DFT results

formula & symmetry & system & theory & nearest-neighbour Re–N distance, charge state -2 [angstrom] & Re displacement from the ideal lattice site, charge state -2 [angstrom] \\
\hline
GaAl$_{7}$N$_{8}$ & Cm, No. 8 & substitutional Re impurity at the Ga site, alloy with ordered site occupancies & r²SCAN & 1.88 & 0.61 \\